Calculated properties

near-interface O vacancy in a-SiO2/β-Ga2O3(-201), 1.0 Å from interface 1 on the β-Ga2O3 side by r2SCAN meta-GGA (remark: one site in one model; a metastable level in HSE06; the same calculation in HSE06 missed its lab check) → (+1/0) defect level above EV of β-Ga2O3 1.40 eV